Compound & Symmetry & Method & E$_{f}$ [eV/atom] & experiment \\
\hline
NaB$_{5}$C & P4mm & r2SCAN & -0.18 & - \\
intermetallic LaNiCu$_{4}$ & P$\bar{6}$m2 & r2SCAN & -0.17 & LaNiCu4 (P6/mmm): formation enthalpy -93.3 kJ/mol (298 K) \\